{"compound": "Σ21 (4-21)[11-2] symmetric tilt grain boundary in diamond-cubic Si", "method": "r2SCAN", "minimum Si-Si separation [Å]": 2.28}
{"compound": "inward diffusion of H at the Al/Ni-terminated NiAl(110) surface", "system": "1.4 H atoms/nm², from its most stable site on the surface to that up to 2.15 Å deep, no tunneling", "method": "rev-vdW-DF2 + harmonic transition-state theory", "remark": "not checked against measurements", "decadic logarithm of the 200 °C rate coefficient in s⁻¹": -0.3, "decadic logarithm of the 300 °C rate coefficient in s⁻¹": 2.0, "decadic logarithm of the 400 °C rate coefficient in s⁻¹": 3.6}